crystal & space group & system & functional & remark & result \\
\hline
BaCo2Si & P63/mmc & - & r²SCAN & doubtful & bulk modulus 80 GPa \\
CrFCl2 & Immm & +2% (001) biaxial strain & vdW-DF-C09 & doubtful & hole mass (harmonic mean over directions) 2.596 m_e \\
Sr2OPo & P4/nmm & - & GGA-PBEsol & - & static dielectric constant 14.4 \\
PbBeZn2Se4 & P3m1 & - & HSE & - & density 5.596 g/cm³; mean distance to the nearest neighbour 2.435 Å; lattice constant a 3.961 Å; lattice constant c 14.47 Å; mean distance from the Be site to its 4 nearest neighbours 2.339 Å \\